rhombohedral cadmium metastannate(0001) slab, 10.0 Å film by DFT (PBEsol) => ionization potential 6.45 eV
ordered MoS1.5Se0.5 (space group Cm, no. 8), nanosheet, 2 layers by PBE+D3(BJ) (remark: doubtful) => ionization potential 5.70 eV
ordered AlSe0.5S0.5, nanosheet by HSE06@PBE (remark: doubtful) => ionization potential 6.60 eV
wurtzite GaP (space group P63mc), (10-10) surface, 10.1 Å film by DFT (PBE) => ionization potential 5.26 eV [measured: GaP (F-43m): ionisation energy = 5.86 eV]
zinc-blende gallium arsenide(110) slab, 6.1 Å film by HSE06@PBE => ionization potential 5.39 eV [measured: ionisation energy = 5.5 eV (zinc blende, single crystal, (110) face, cleaved in UHV)]
diamond cubic Si (space group Fd-3m), (111) surface, 6.3 Å film, hydrogen-capped by DFT (PBEsol) => ionization potential 4.88 eV
rock-salt cesium chloride(110) slab, 7.3 Å film by PBEsol+D3(BJ) => ionization potential 5.19 eV [measured: CsCl (Pm-3m): ionisation energy = 7.71 eV (photoelectric threshold)]
Cd2P3I (space group C2/c), (001) surface, 11.1 Å film by DFT (PBEsol) => ionization potential 4.99 eV
HfPtS4 (space group P2/m), sheet, 1 layer by PBE+D3(BJ) (remark: doubtful: the cell's symmetry or starting geometry may have kept it from a lower structure) => ionization potential 5.98 eV
HfGeO4 (space group I-4m2), (100) surface, 3.8 Å film by HSE06@PBE => ionization potential 9.07 eV
Sr3As4 (space group Fdd2), (010) surface, 8.9 Å film by rev-vdW-DF2 => ionization potential 3.43 eV
PbSnSSe (space group R3m), (11-20) surface, 8.4 Å film by DFT (PBEsol) => ionization potential 4.55 eV
ordered ZnS0.5Se0.5(11-20) slab (space group R3m, no. 160), 7.8 Å film by DFT (PBE) => ionization potential 5.84 eV
ordered W0.5Mo0.5Se2 (space group Pmmn, no. 59), nanosheet, 2 layers by HSEsol => ionization potential 5.48 eV
ordered Ga0.5Al0.5P(11-20) slab (space group R3m, no. 160), 3.9 Å film by LAK => ionization potential 6.19 eV
NaSrAs (space group P-62m), (10-10) surface, 6.7 Å film by PBE0@PBE => ionization potential 3.68 eV
2H-silicon carbide(10-10) slab, 10.7 Å film, hydrogen-capped by RPBE => ionization potential 4.88 eV
Cd3S2Se(11-20) slab (space group P-3m1, no. 164), 3.9 Å film by r2SCAN meta-GGA => ionization potential 5.55 eV
MgCdZnTe3 (space group P3m1), (11-20) surface, 4.5 Å film by PBE0@PBE => ionization potential 6.50 eV
ordered Ge0.5Si0.5O2(010) slab (space group Pc, no. 7), 7.1 Å film by HSE06@PBE => ionization potential 9.39 eV
ilmenite-type magnesium titanate(11-20) slab, 10.1 Å film by LDA+U => ionization potential 6.97 eV
skippenite (Bi2Se2Te), nanosheet, 3 layers by r²SCAN+rVV10 => ionization potential 5.67 eV
HInO2(100) slab (space group Pmn21, no. 31), 4.9 Å film by AM05 => ionization potential 5.93 eV
ordered SnSe0.5S1.5 (space group P-3m1, no. 164), nanosheet, 2 layers by vdW-DF-cx => ionization potential 6.43 eV
ordered In0.5Ga0.5Sb(11-20) slab (space group P3m1, no. 156), 6.7 Å film by DFT (PBEsol) => ionization potential 4.92 eV
GeSb2Te4 (GST124) (space group R3m, no. 160), nanosheet, 1 layer by DFT-LDA (remark: doubtful) => ionization potential 5.42 eV
WZ aluminum arsenide(10-10) slab, 6.9 Å film by RPBE => ionization potential 5.29 eV [measured: AlAs (F-43m): ionisation energy = 6 eV]
BN (boron nitride) (space group Fmm2, no. 42), nanosheet, 1 layer by HSE06@PBE => ionization potential 6.62 eV
hexagonal zinc selenide(11-20) slab, 8.1 Å film by DFT-LDA => ionization potential 5.86 eV [measured: ZnSe (F-43m): ionisation energy = 6.7 eV (approximate)]
half-Heusler LiCdAs(110) slab, 4.5 Å film by PBEsol+D3(BJ) => ionization potential 4.35 eV
SiO2 (silica), (001) slab, about 9 Å thick, with S for the outermost O by SCAN => ionization potential 7.38 eV
InGaSSe (space group R3m), sheet, 3 layers by PBE+D3(BJ) (remark: doubtful) => ionization potential 6.13 eV